DFT results

InRhTiO5 (P21/c) by DFT-r2SCAN → enthalpy of formation -2.08 eV/atom
AuAl₂TiS₅ (C2/m, monoclinic) by r2SCAN+rVV10 → enthalpy of formation -0.96 eV/atom
MgFeAlS4 (P3m1) by r2SCAN+rVV10 → enthalpy of formation -1.08 eV/atom
Cs₃AgAu₂As₂ (C2/m, monoclinic) by r2SCAN+rVV10 → enthalpy of formation -0.55 eV/atom
Sr2YGaO5 (P4/nmm), no spin by r2SCAN+U → enthalpy of formation -3.08 eV/atom
Cu₂GeO₅ (P1, triclinic) by DFT-r2SCAN → enthalpy of formation -1.02 eV/atom
Fe₄AlGeO₈ (Cm, monoclinic) by DFT-r2SCAN → enthalpy of formation -1.86 eV/atom
Sr₃RuO₅ (Pnnm, orthorhombic) by DFT-r2SCAN → enthalpy of formation -2.48 eV/atom
Li₂BeCl₄ (Fddd, orthorhombic) by DFT-r2SCAN → enthalpy of formation -1.87 eV/atom; vs expt.: Li2BeCl4 (phase not stated): formation enthalpy = -1320 kJ/mol (298 K)
Nb₂VSe₈S (P2₁/m, monoclinic) by r2SCAN+D4 → enthalpy of formation -0.75 eV/atom
WOsIr (I4₁/amd, tetragonal) by DFT-PBEsol → enthalpy of formation -0.15 eV/atom
SnSb₂Se₃S (P2₁/m, monoclinic) by r2SCAN+rVV10 → enthalpy of formation -0.34 eV/atom
Sr₃SnOSe₄ (Pa3̄, cubic) by DFT-r2SCAN → enthalpy of formation -1.94 eV/atom
TiMo₄Ga₂ (Pm, monoclinic) by DFT-r2SCAN → enthalpy of formation -0.27 eV/atom
Fe₂Ti₈O₁₉ (C2/m, monoclinic) by r2SCAN+U → enthalpy of formation -3.01 eV/atom
La₂LuB₃N₆ (P1̄, triclinic) by r2SCAN+rVV10 → enthalpy of formation -1.62 eV/atom
Y₂MgO₄ (P3̄m1, trigonal) by DFT-r2SCAN → enthalpy of formation -3.53 eV/atom
GaCl2F (C2/m) by r2SCAN+rVV10 → enthalpy of formation -1.79 eV/atom
NaBO₂ (I4̄2d, tetragonal) by DFT-r2SCAN → enthalpy of formation -2.36 eV/atom; vs expt.: NaBO2 (R-3c): formation enthalpy = -975.7 kJ/mol, or -2.528 eV/atom (298 K)
BaGe₂NbN₅ (P6̄2c, hexagonal) by DFT-r2SCAN → enthalpy of formation -0.43 eV/atom
Ba5Fe8Co2As10 (I4/m) by DFT-r2SCAN → enthalpy of formation -0.67 eV/atom
Ba₃CS (C2, monoclinic) by DFT-r2SCAN → enthalpy of formation -1.00 eV/atom
ScInHfS5 (Cm) by r2SCAN+rVV10 → enthalpy of formation -1.54 eV/atom
Sr2AlS3 (C2) by DFT-r2SCAN → enthalpy of formation -1.91 eV/atom